NiCo4Pr (P-6m2, no. 187) | r2SCAN (remark: 4f moments left out) | magnetic moment 1.11 μB/atom
Sn2Zn4Na5P4 (P-3m1, no. 164) | the learned potential PET-MAD, at its own relaxed structure and not DFT's | V_0 (MLIP-relaxed structure) 21.66 Å^3/atom | MLIP formation energy (MLIP-relaxed structures) -0.452 eV per atom | MLIP energy above competing phases (MLIP-relaxed structures) 28 meV per atom
MnNiMg5O8 (Immm, no. 71) | r2SCAN+rVV10 | volume 9.6 Å^3/atom
LiNaSi3O7 (C2221, no. 20) | r2SCAN | magnetic moment 0.00 μB/atom